Computed values

r2SCAN molecular dynamics predicts that one impact of a neutral 50 eV Ar atom on bare Si(100), with buckled dimers (p(2×2)) (incident along the normal, aimed at a point 0.1 Å from the highest Si atom, on a line that passes 0.10 Å from Si at the top and 1.82 Å from Si 1.4 Å below the top, slab at 0 K, depths below the host's highest atom, negative above it) (remark: one trajectory, not a mean) has a potential energy change at 0.8 fs of 0.02 eV, a potential energy change at 5 fs of 0.19 eV, a potential energy change at 9.2 fs of 1.11 eV, a potential energy change at 13.5 fs of 3.87 eV, a potential energy change at 18.1 fs of 18.43 eV and a potential energy change at 19.2 fs of 20.04 eV.

r2SCAN molecular dynamics gives one impact of a neutral 35 eV Ar atom on bare W(110) (incident along the normal, on a line that passes 0.87 Å from W at the top and 0.84 Å from W 2.1 Å below the top, slab at 0 K, depths below the host's highest atom, negative above it) (remark: one trajectory, not a mean) a potential energy change at 29 fs of 17.98 eV, a potential energy change at 36.6 fs of 10.19 eV, a potential energy change at 51.9 fs of 7.38 eV, a potential energy change at 65.2 fs of 7.50 eV, a potential energy change at 71.8 fs of 7.12 eV and a potential energy change at 84.8 fs of 8.25 eV.

r2SCAN molecular dynamics gives the recoil ejection of Hf from the surface of fluorinated monoclinic HfO2(001), with 7.6 bridging F per nm² (kick along the outward normal to the Hf atom, which has 4 Hf-O and 2 Hf-F bonds to the surface and lies 1.13 Å below the highest atom, 1.06 nm² cell at 0 K, one trajectory after a recoil of 17.35 eV) (remark: may be off, as the trajectory didn't conserve energy well) a potential energy change at 138.08 fs of 10.77 eV, a potential energy change at 181.38 fs of 10.83 eV, a potential energy change at 225.27 fs of 11.80 eV, a potential energy change at 278.78 fs of 11.98 eV, a potential energy change at 330.17 fs of 13.34 eV and a potential energy change at 371.67 fs of 13.08 eV.

r2SCAN molecular dynamics predicts that one impact of a neutral 4 eV Xe atom on clean (111)-oriented platinum surface (projectile launched 45° from the normal, aimed to miss one top-layer platinum atom by 1.37 Å and another by 0.74 Å, 0 K substrate, depths taken from the highest host atom, negative above it) (remark: one trajectory, not a mean) has a potential energy change at 142.3 fs of 1.63 eV, a potential energy change at 172.3 fs of 1.02 eV, a potential energy change at 244.3 fs of 0.86 eV, a potential energy change at 280.3 fs of 0.78 eV, a potential energy change at 316.3 fs of 0.62 eV and a potential energy change at 388.3 fs of 0.60 eV.